DFT results

We ran rev-vdW-DF2//r²SCAN+rVV10 on the reaction O-H* + Mo(MeCp)(CO)2(NO) → O-Mo(CO)2(NO)* + MeCpH (Mo(MeCp)(CO)2(NO) = dicarbonyl(methylcyclopentadienyl)(nitrosyl)molybdenum) on a-SiO2 (4.1 OH/nm²) (1.45 nm² cell) (remark: not checked against measurements; one patch of a glass that a learned potential made; the slab has a lower form) and found that its reaction energy with the products still adsorbed, referenced to the separated reactants is -0.22 eV, its overall reaction energy, separated reactants to separated products is 0.67 eV and its desorption energy of the gaseous by-product is 0.90 eV. We ran HSE06-D3(BJ)//r²SCAN+rVV10 on the reaction N-H* + SiH(NMe2)3 → N-SiH(NMe2)2* + HNMe2 (SiH(NMe2)3 = tris(dimethylamino)silane) on amorphous Si3N4, surface groups: 4.3 NH2/nm² + 4.3 NH/nm² (1.16 nm² cell) (remark: not checked against measurements; its edge-sharing tetrahedra may be unusually reactive; one patch of a glass that a learned potential made; the slab has a lower form) and found that its reaction energy with the products still adsorbed, referenced to the separated reactants is -1.06 eV, its overall reaction energy, separated reactants to separated products is -0.90 eV and its desorption energy of the gaseous by-product is 0.16 eV. We ran LAK on r²SCAN geometries on an O atom (bonded to 3 In and 1 Zn; 3.94 Å from the defect) at an O vacancy (charge +2; the missing O was bonded to 1 In and 3 Zn; nearest metals Zn at 1.9 Å, In at 2.1 Å, Zn at 2.2 Å, Zn at 3.1 Å and Zn at 3.2 Å) in In-Zn-O in the amorphous phase (In:Zn at. ratio 1:1) (remark: such values missed their lab check; a learned potential made the glass) and found that its C_Q(¹⁷O) is -2.44 MHz. When an In atom (bonded to 6 O at 2.10 to 2.40 Å) in In-Zn-O in the amorphous phase (In:Zn at. ratio 1:2) (defect-free, quenched sample 2) is calculated with r2SCAN meta-GGA (remark: such values missed their lab check, which had only other elements; a learned potential made the glass), the C_Q (e²qQ/h) of ¹¹⁵In is -221 MHz and the electric field gradient asymmetry parameter is 0.86. We ran LAK on r²SCAN geometries on an O atom (bonded to 1 In and 2 Zn; to 1 In and 3 Zn without the defect; 1.68 Å from the defect) at an O vacancy holding two H (charge +2; as one H on metal and a hydroxyl; the missing O was bonded to 3 In; nearest metals In at 1.8 Å, In at 2.5 Å, In at 2.7 Å, Zn at 3.3 Å and In at 3.5 Å) in amorphous In-Ga-Zn oxide (In:Ga:Zn = 3:1:1) (remark: such values missed their lab check; a learned potential made the glass) and found that its C_Q(¹⁷O) is -4.06 MHz. When gaseous In(OSiMe3) (name: (trimethylsiloxo)indium) is calculated with ωB97M-V//ωB97X-D3(BJ) (remark: not checked against measurements), the adiabatic electron affinity (AEA) is 0.23 eV. When the aqueous cleavage of the Si-O bond of SiH2(OSiH3)-OSiH3 (a cluster model of hydrogen silsesquioxane) by OH⁻ (3 further explicit waters, etchant at 1 mol/L, associative path) is calculated with ωB97M-V/SMD//B3LYP-D4 (remark: this method missed its lab check), the ΔG(separated reactants → reactant complex) at 25 °C is 38.5 kJ/mol, the Gibbs free energy of the first transition state (Si-O bond formation and H transfer) relative to the separated reactants at 25 °C is 40.1 kJ/mol, the ΔG_IM relative to the sum of the isolated reactants (adduct intermediate, T = 25 °C) is -2.1 kJ/mol, the ΔG_TS2 relative to the free reactants (Si-O breaking, T = 25 °C) is 16.6 kJ/mol and the relative Gibbs energy of the post-reaction complex (25 °C, separated reactants as zero) is -8.4 kJ/mol. We ran ωB97M-V//ωB97X-D3(BJ) on NH2 neutral loss (ZrCl(NH2)2⁻ → ZrCl(NH2)⁻, gas phase) (remark: not checked against measurements) and found that its E_diss at 0 K is 4.03 eV.